a bilayer of WSSe (S-W-Se from the bottom) on WSSe (Se-W-S from the bottom) with its upper layer shifted 5/12 of the cell's long diagonal from AbA AbA stacking (under a vertical pressure of 1 GPa, sites lettered from the bottom, anions in capitals, AbA BcB is at 1/3) was studied in r2SCAN+rVV10 (remark: not checked against measurements), where its energy (enthalpy) relative to AbA BcB stacking equals 11.98 meV per unit cell, its interlayer spacing between the facing atomic planes equals 3.031 Å and its electrostatic potential step (vacuum above minus below) equals -52.8 mV.